compound & symmetry & case & method & result \\
\hline
LuCuIn & P$\bar{6}$2m & (10$\bar{1}$0) slab, t$_{film}$ = 18.9 Å & BEEF-vdW & density of states within about 0.2 eV of the Fermi level 0.560 states/eV per atom \\
MnCo$_4$ & I4/m & (101) slab, t$_{film}$ = 8.7 Å & DFT (r2SCAN) & mean distance to the nearest neighbour 2.399 Å; distance between the film's outermost nuclei 8.218 Å; shortest distance between two atoms 2.356 Å \\
Sc$_3$PdAl$_3$Si$_2$ & P$\bar{6}$2m & (10$\bar{1}$0) slab, t$_{film}$ = 22.8 Å & hybrid DFT (HSE06) & density of states within about 0.2 eV of the Fermi level 0.269 states/eV per atom \\
Zr$_5$TaGe$_4$ & P4/m & Si substituting for Ge, 1/12 substitution & optB88-vdW & density of states within about 0.4 eV of the Fermi level 0.640 states/eV per atom \\
Li$_4$ScIn$_3$Te$_8$ & C2/m & - & HISS+SOC & computed band gap 0.47 eV \\
Ir$_3$Zn & I4/mmm & Ga substituting for Zn, 1/8 substitution & hybrid DFT (HSE06) & substitution energy -0.66 eV \\
Ge$_7$S$_2$Se$_2$Te$_3$ & Cm & neutral interstitial Ge, 56-atom cell, chemical potentials of the pure elements & DFT (LDA) & defect formation energy 1.89 eV \\
ordered Zr$_{0.5}$Ti$_{1.5}$N & Amm2 & neutral missing Ti atom (site 2 of 2), 24 atoms per supercell & hybrid DFT (HSE06) & density of states within about 0.4 eV of the Fermi level 0.394 states/eV per atom \\